First-principles data

1. BaPbS2 in Amm2: a fit to the RPA's screening (on r²SCAN's bands) screening parameter 1.20 Å⁻¹
2. Tb2GaAlO6 in P21/c: HSE06 (remark: 4f levels left out) calculated energy gap 6.9 eV